{"compound": "wurtzite CdS", "system": "aluminum interstitial", "method": "HSE06", "remark": "the guest may have taken a host atom's site", "d_min(Al–S), q = +3 [angstrom]": 2.24, "d_min(Al–S), q = +2 [angstrom]": 2.27, "d_min(Al–S), q = +1 [angstrom]": 2.32}
{"compound": "1T-HfS₂", "system": "aluminum-for-hafnium substitution", "method": "r²SCAN+rVV10", "d_min(Al–S), q = -1 [angstrom]": 2.45, "aluminum displacement from the lattice site in the -1 charge state [angstrom]": 0.01}
{"compound": "tungstenite (WS₂)", "space_group": "P6₃/mmc", "system": "aluminum-for-tungsten substitution", "method": "DD-RSH-CAM", "d_min(Al–S), q = 0 [angstrom]": 2.40, "aluminum displacement from the lattice site in the 0 charge state [angstrom]": 0.04, "d_min(Al–S), q = -1 [angstrom]": 2.39, "aluminum displacement from the lattice site in the -1 charge state [angstrom]": 0.02, "d_min(Al–S), q = -2 [angstrom]": 2.37, "aluminum displacement from the lattice site in the -2 charge state [angstrom]": 0.02}